free-standing (010) slab of polar orthorhombic (Pca21) Hf0.5Zr0.5O2 with 6 cation layers, polar axis c, Hf and Zr in alternate planes, with 2 NH3 taken up on each face per 27 Å² cell by one-shot HSE06 on r2SCAN+rVV10 orbitals and geometries (remark: not checked against measurements; sensitive to the arrangement of H; the k-mesh can miss a band edge) => ionization energy averaged over both surfaces 5.33 eV
a free-standing (101) film of 2 cation layers cut from polar orthorhombic (Pmn21) HfO2, indexed on a 3.4 × 5.1 × 3.8 Å cell, bare, faces named by its polarization as cut by r2SCAN+rVV10 (remark: not checked against measurements; the film left that phase as it relaxed, and what it became depends on the search; the k-mesh can miss a band edge) => ionization energy at the positive polar face 7.59 eV, IP on the negative side of the polarization 7.59 eV, electron affinity χ of the positively poled surface 2.81 eV, depth of the conduction band minimum below the vacuum level of the negative polar face 2.81 eV, calculated electronic band gap (counting any surface states) 4.78 eV
5-cation-layer CeO2(111) slab (fluorite, Fm-3m) in vacuum, bare by r2SCAN+rVV10 (remark: not checked against measurements; the k-mesh can miss a band edge) => ionization energy averaged over both surfaces 6.61 eV, electron affinity referenced to the mean vacuum level of the two surfaces 4.47 eV, calculated electronic band gap (counting any surface states) 2.14 eV
free-standing (0001) film of 8 cation layers cut from layered hexagonal (P63/mmc) AlN, indexed on a 3.3 × 3.3 × 4.1 Å cell, bare by r2SCAN+rVV10 (remark: not checked against measurements; the k-mesh can miss a band edge) => ionization energy averaged over both surfaces 5.39 eV, electron affinity referenced to the mean vacuum level of the two surfaces 1.54 eV, calculated electronic band gap (counting any surface states) 3.84 eV
substrate-free ZrO2 film 8 cation layers thick, cut parallel to the (110) plane of the monoclinic P21/c crystal, at -1.5% biaxial strain, bare by r2SCAN+rVV10 (remark: not checked against measurements; the k-mesh can miss a band edge) => ionization energy averaged over both surfaces 5.98 eV, electron affinity referenced to the mean vacuum level of the two surfaces 1.83 eV, calculated electronic band gap (counting any surface states) 4.14 eV
free-standing GeO2 in the rutile structure (P42/mnm, (001) slab, thickness = 16 cation layers), bare by r2SCAN+rVV10 (remark: the same calculation in HSE06 missed its lab check; the k-mesh can miss a band edge) => ionisation energy from the bulk band edge (mean of both faces) 7.12 eV
a free-standing (100) film of 6 cation layers cut from brookite (Pbca) TiO2, indexed on a 9.2 × 5.4 × 5.1 Å cell, at +2% biaxial strain, bare by r2SCAN+rVV10 (remark: the same calculation in HSE06 missed its lab check; the k-mesh can miss a band edge) => ionisation energy from the bulk band edge (mean of both faces) 8.04 eV
free-standing SnO2 in the rutile structure (P42/mnm, (100) slab, thickness = 8 cation layers), bare by r2SCAN+rVV10 (remark: not checked against measurements; the k-mesh can miss a band edge) => ionization energy averaged over both surfaces 8.41 eV, electron affinity referenced to the mean vacuum level of the two surfaces 6.42 eV, calculated electronic band gap (counting any surface states) 1.99 eV